PBEsol run on Ge5Si3 (R3m), +2.4% uniaxial strain along [11-20] finished: computed lowest direct bandgap = 0.327 eV
PBEsol run on KNaZn2P2 (P-3m1) (remark: doubtful) finished: one-third of the trace of the high-frequency dielectric tensor = 8.652, average lattice thermal conductivity at 300 K = 4.569 W/m·K, 300 K lattice thermal conductivity (LTC) transverse to the c axis = 6.218 W/m·K, lattice thermal conductivity in the c direction at 300 K = 1.271 W/m·K, average κL at 300 K (isotopically pure) = 4.716 W/m·K, directionally averaged long-wavelength refractive index = 2.941
r²SCAN run on LiTaTe2 (P63/mmc) finished: harmonic average of the effective mass of holes over crystal directions = 0.794 m₀
r²SCAN run on ordered GaAs0.5Sb0.5 (Pmm2) finished: average volume per atom = 26 Å^3/atom
PBEsol run on LaRhTe (F-43m) finished: average volume per atom = 25 Å^3/atom
PBEsol run on Mg2WRh3 (P4/mmm) finished: average volume per atom = 15 Å^3/atom
PET-OMat-S (machine-learned potential) run on TiCoAl5 (P4/mmm) finished: C44 = 68.56 GPa, Poisson's ratio (Hill) = 0.231, longitudinal sound speed in the polycrystalline material = 7.326 km/s, aggregate shear-wave velocity VS = 4.335 km/s, Debye temperature from elastic constants = 574.9 K
TPSS run on VCrC (P3m1), at the lattice parameters of HfCrC finished: density of states within about 0.2 eV of the Fermi energy = 0.733 states/eV per atom, ⟨vF⟩ = 2.559 10⁵ m/s